Q: What does PBEsol give for Al_Zr in monoclinic zirconia [P2_1/c, No. 14] (in the q = -1 charge state)?
A: The 4th shortest Al–O interatomic distance is 2.05 Å, the spring constant along the line from aluminum to the 4th closest oxygen atom is -0.8 eV/Å², the 5th shortest Al–O interatomic distance is 2.05 Å, the spring constant along the line from aluminum to the 5th closest oxygen atom is -1.0 eV/Å², the 6th shortest Al–O interatomic distance is 2.12 Å and the spring constant along the line from aluminum to the 6th closest oxygen atom is -2.4 eV/Å².

Task: estimate the PBEsol result for Al_Sn in tetragonal rutile tin dioxide (in the q = -1 charge state).
Answer: Al–O distance to the 4 nearest O neighbors 1.96 Å, spring constant along the Al–O axis for each of the 4 nearest O atoms 2.0 eV/Å², Al–O distance (5th to 6th nearest O atoms) 1.98 Å and k_stretch(Al–O) for the 5th–6th nearest O 1.3 eV/Å²

Q: What does HSE06 give for Al_In in indium gallium zinc oxide [R3m, No. 160] (ordered host, defect in charge state 0) (remark: its small supercell probably lowers the symmetry)?
A: The Al–O distance to the 2 nearest O neighbors is 1.99 Å, the spring constant along the Al–O axis for each of the 2 nearest O atoms is 0.9 eV/Å², the Al–O distance (3rd to 5th nearest O atoms) is 2.00 Å, the spring constant for stretching between aluminum and the 3rd to 5th closest oxygen atoms is 0.5 eV/Å², the 6th shortest Al–O interatomic distance is 2.02 Å and the spring constant along the line from aluminum to the 6th closest oxygen atom is 0.0 eV/Å².

Task: estimate the PBEsol result for Al on Hf's site in monoclinic HfO2 [P21/c] (charge -1).
Answer: distance between Al and its nearest O neighbour 1.86 Å, radial force constant of the shortest Al–O pair 5.4 eV/Å², separation of aluminum from its 2nd nearest neighbouring oxygen atom 1.93 Å, Al–O stretching force constant for the 2nd nearest O atom 2.8 eV/Å², separation between aluminum and its 3rd closest neighbouring oxygen atom 1.96 Å and k_stretch(Al–O) for the 3rd nearest O 1.1 eV/Å²